DFT results

According to harmonic transition-state theory on RPBE//rev-vdW-DF2, the reaction Al(CH3CH(CH2)CH3)(N(CH3)2)* → Al(N(CH3)2)* + CH3CH(CH2)CH3* on Al-terminated Al3Ti(110) (remark: a lower minimum than the products' lies just after the saddle) has a lg(k_rev/s⁻¹) at 300 °C, site-normalised, unit coverages of 11.3.
According to r2SCAN (VASP), substitutional Ge on the Si site at the (111) intrinsic stacking fault in Si (space group Fd-3m, cubic) (q = 0) (remark: not checked against measurements; no larger than its uncertainty) has a Δγ per 1% of sites (dilute random solution estimate) of 0.0 mJ/m².
According to detailed balance with unit sticking on r2SCAN+rVV10//rev-vdW-DF2, Al(Me-amd)(CH3)2 on the Al/Co-terminated CoAl(110) surface (Me-amd: N,N'-dimethylacetamidinate) (remark: the same calculation in rev-vdW-DF2 missed its lab check on binding energies; a bond is so stretched that an adsorbate may be little more than its pieces; the slab's lower magnetic state isn't used) has a desorption rate constant at 200 °C, log10(k/s⁻¹) of -4.4, a desorption rate constant at 300 °C, log10(k/s⁻¹) of -0.1 and a desorption rate constant at 400 °C, log10(k/s⁻¹) of 2.9.
According to HSE06 on r2SCAN geometries, a Ga atom (bonded to 4 O; 2.73 Å from the defect) at interstitial H (charge +1; as a hydroxyl; nearest metals In at 2.5 Å, In at 2.7 Å, In at 2.7 Å, Zn at 2.7 Å and Ga at 2.7 Å) in amorphous InGaZnO4 generated with a cooling rate of 3 K/ps (remark: such values missed their lab check; a learned potential made the glass) has a C_Q(⁷¹Ga) of 14.2 MHz.
According to HSE06, a complex of a Zn vacancy and a Li dopant on a Zn site (V_{Zn}–Li_{Zn}) in ZnO (spin-1/2 center with charge -2 and roughly C1 symmetry) has an integrated spin density summed over all Li sites of 0.00 electrons, an integrated spin density summed over all O sites of 0.99 electrons and an integrated spin density summed over all Zn sites of 0.01 electrons.
At the harmonic transition-state theory on r2SCAN+rVV10//rev-vdW-DF2 level, Ta(NH)I3_ads → Ta(HI)NI2_ads on TaN(10-11) (ε phase, N surface termination) (remark: the same calculation in rev-vdW-DF2 missed its lab check on barriers; only an estimate, as no saddle converged; a reactant or product has no intact minimum) shows a decadic logarithm of the backward rate coefficient in s⁻¹ at 300 °C of 12.0.
According to r2SCAN+rVV10, a freestanding (111)-oriented monoclinic Hf0.5Zr0.5O2 (P21/c) thin film with a thickness of 2 cation layers (alternating Hf and Zr planes, in-plane lattice parameters relaxed, as-cut areas used, clean surfaces) (remark: not checked against measurements; the film left that phase as it relaxed, and what it became depends on the search) has a mean cation q_Bader (cation layer 1 from the surface, two-face average) of 2.67 e.
According to HSE06, an interstitial Ir atom (Ir_{i}) in baddeleyite-type HfO2 (spin magnetic moments of 1 and 0 μB in charge states 0 and -1, respectively, metastable in charge state 0) (remark: one charge is never the lowest (negative U); the host also self-traps holes; such barriers missed their lab check, and real ones can be far lower) has a hole capture barrier from Marcus theory (initial charge state -1) of 1.25 eV.
At the HSE06 (partly with r2SCAN force constants) + T-matrix and Boltzmann transport level, Al on C's site in 3C-SiC (space group F-43m) (charge +1, 2 unpaired electrons, no free-carrier scattering, 1e20 defects/cm³) (remark: the same calculation in r2SCAN missed its lab check on dopants that give free carriers; leaves out scattering by the defect's spin or reorientation; may not be converged in the phonon mesh; rough, as its electronic state depends on the k-points) shows a LTC at 300 K with the defect modelled solely by its mass difference ΔM of 458 W/(m K).
According to HSE06, an Ag dopant on a Ti site (Ag_{Ti}) in rutile TiO2 (space group P42/mnm, tetragonal) has a d_NN(Ag–O) at q = +1 of 1.97 Å, a silver displacement from the lattice site in the +1 charge state of 0.01 Å, a d_NN(Ag–O) at q = 0 of 2.00 Å, a silver displacement from the lattice site in the 0 charge state of 0.00 Å, a d_NN(Ag–O) at q = -1 of 2.09 Å and a silver displacement from the lattice site in the -1 charge state of 0.00 Å.
At the HSE06 (relaxed in HSE06) level, a substitutional fluorine impurity (F_O) in amorphous In2O3 (O site initially coordinated by four In (2.06, 2.13, 2.21, 2.44 Å), Fermi level at the CBM, chemical potentials from ½F2 and ½O2) (remark: a learned potential made the glass; not checked against measurements; one site in one model; the ion has left its site, so it's more like an interstitial near a neutral vacancy; includes a lasting rearrangement of the glass) shows a formation energy in charge state -1 of 1.40 eV.
At the RPBE//rev-vdW-DF2 level, the reaction Ru(dmbd)(CO)3* + O* → Ru(dmbd)(CO)2* + CO2* on Ru(0001) (dmbd: 2,3-dimethylbutadiene) (remark: this method puts whole depositions too far uphill; a ligand is bound by another atom than usual) shows a ΔE_r (each adsorbed species calculated separately) of 0.54 eV.
At the PBEsol level, a 5-atom Mo cluster on the bare (001) surface of tetragonal, β-Mo2N-type W2N (most stable horizontal arrangement) (remark: the surface is metastable, as it has a lower form) shows a shortest Mo-Mo bond length in the cluster of 2.43 Å, a shortest bond length to surface N of 2.01 Å, a total Bader charge of the cluster of 0.31 e, a net spin magnetization of the cluster by Hirshfeld partitioning of 0.0 Bohr magnetons and a metal–support adhesion energy of the whole cluster, with the free cluster held in its adsorbed shape (positive if bound) of 18.44 eV.
At the HSE06 level, a complex of an O vacancy and a S dopant on an O site (V_{O}–S_{O}) in quartz (SiO2) (space group P3221, trigonal) (spin magnetic moments of 1 and 0 μB in charge states +1 and 0, respectively, metastable in charge state +1) (remark: one charge is never the lowest (negative U); such energies were too low in their lab check) shows a vertical emission energy for radiative electron capture at charge state +1 of 5.08 eV, a vertical electron photoionization energy of the defect in charge state 0 of 7.18 eV, an E_em for hole capture at q = 0 (vertical, if radiative) of 0.64 eV and an optical ionization energy (vertical) for hole detrapping from charge +1 of 2.74 eV.
At the a collision-limit estimate on ωB97M-V//PBE0-D3(BJ) level, the gas-phase reaction Se(vinyl)2 → Se(vinyl) + vinyl (remark: not checked against measurements) shows a common logarithm of an upper bound on the high-pressure-limit rate constant in s⁻¹ at 200 °C of -13.8, a common logarithm of an upper bound on the high-pressure-limit rate constant in s⁻¹ at 300 °C of -8.1 and a common logarithm of an upper bound on the high-pressure-limit rate constant in s⁻¹ at 400 °C of -4.1.
According to transition-state theory on r2SCAN+rVV10, bis(cyclopentadienyl)dihydridomolybdenum adsorbed on a full inhibitor layer of bis(dimethylamino)dimethylsilane (bound by SiMe2(NMe2)2 → SiC6H17N2* + ½ H2; 2.0 per nm²), less one molecule per cell, on bare Mo(110) surface (1.54 nm² of surface per supercell) (remark: not checked against measurements; with estimated vibrations) has an Arrhenius activation energy of molecular desorption at 250 °C of 2.40 eV, a log10(A_des / s⁻¹) for molecular desorption at 250 °C of 18.5, a log10[k_des,mol (s⁻¹)] at 150 °C of -10.2, a log10[k_des,mol (s⁻¹)] at 250 °C of -4.7 and a log10[k_des,mol (s⁻¹)] at 350 °C of -1.0.